[r²SCAN] Na2Fe2OS2 [I4/mmm]: volume = 16 Å³/atom